Computed values

Calculations on zircon-type YbAsO$_4$ (+1.5% uniaxial strain along [001]) with HSE06 hybrid DFT yield a mean transverse normal strain of -0.481 %.
Calculations on InGa$_4$AlN$_6$ (space group Pmm2, no. 25) with DFT (PBEsol) yield a mean atomic volume of 11.8 Å³/atom.
Calculations on CsSrH$_3$ (space group Pm$\bar{3}$m, no. 221) with HSE06@PBE yield a calculated E$_g$ of 3.79 eV.
With PBEsol+SOC, we obtain for PtNi$_3$Al$_4$ (space group Im$\bar{3}$m, no. 229) a N(E) within ~0.2 eV of E$_F$ of 0.399 states/eV per atom.
Calculations on FePd$_6$Au (space group P4/mmm, no. 123) with optB86b-vdW yield a N(E) within ~0.2 eV of E$_F$ of 0.986 states/eV per atom, a spin polarization near the Fermi level of -27.59 % and a maximum local spin moment of 3.217 Bohr magnetons.
Calculations on NbW$_3$Se$_7$Te (space group P3m1, no. 156) with GFN1-xTB (tight binding) yield a mean atomic volume of 18.4 Å³/atom.
With EAM (force field), we obtain for Ta$_2$WCo$_5$ (space group Pmmm, no. 47) (at 4 GPa) (remark: doubtful: it relaxed to a cell whose proportions differ from the given one's by over 8%) a mean atomic volume of 12.8 Å³/atom.
With DFT (PBEsol), we obtain for ZnCu$_2$Ag (space group P4/mmm, no. 123) a θ$_D$ from elastic constants of 302.1 K.
Calculations on Mn$_2$RuGa (space group P4/mmm, no. 123) (at 8 GPa) with r2SCAN meta-GGA yield a net spin moment of 0.00 μB/atom. Experimentally, Mn2RuGa (C1b, F-43m) has a saturation moment per atom of 0.1 μB (cubic film).
With optB86b-vdW, we obtain for RuAl$_2$ (space group Fddd, no. 70) (+1% biaxial strain in the (001) plane) a mean atomic volume of 14.1 Å³/atom.
Calculations on AgGaTe$_2$ (space group I$\bar{4}$2d, no. 122) (+1% uniaxial strain along [110]) with HSE06 hybrid DFT yield a lattice parameter along the a axis of 6.407 Å, a lattice constant c of 12.07 Å, a theoretical density of 5.803 g/cm3, an avg. NN distance r$_{NN}$ of 2.681 Å, a shortest Te–neighbor distance in the first coordination shell of 2.642 Å and a maximum distance from Te to its first-shell neighbors of 2.807 Å. Experimentally, unstrained AgGaTe2 (chalcopyrite, I-42d) has a = 6.3 Å (300 K) and a density of 6.05 g/cm³ (X-ray).
Calculations on Ga$_4$N$_2$PAs (space group P3m1, no. 156) (P3m1 order with 10% unlike pairs) with DFT (PBEsol) yield a mean atomic volume of 16.0 Å³/atom.